Within DFT (r2SCAN), Ga_B in cubic BAs in F4̄3m, #216 (neutral) is found to have a Ga-As bond length (4 nearest As atoms) of 2.30 Å and a force constant k of the Ga–As stretch (4 nearest As atoms) of 11.7 eV/Å².